First-principles data

polar orthorhombic (Pca21) HfO2 with La on 6.25% of the cation sites and compensating vacancies on 1.56% of the O sites, (111) film at -3% biaxial strain, one quasi-random Hf30La2O63 cell, uniform polarization reversal through the tetragonal structure / r2SCAN+rVV10 (remark: not checked against measurements; the tetragonal structure is distorted; the reversed state isn't stable) / ΔE‡ to reach the t phase 22.3 meV per formula unit
gadolinium-doped HfO2 in the polar Pca2_1 phase, Gd on 12.5% of cation sites with compensating V_O on 3.12% of O sites, (111) layer under equibiaxial strain of -2%, one Hf28Gd4O62 special quasi-random cell, domain-wall-free polarization reversal through the tetragonal phase / HSE06 on r2SCAN+rVV10 geometries (remark: not checked against measurements; the tetragonal structure is distorted; the reversed state isn't stable) / ΔE‡ to reach the t phase 35.1 meV per formula unit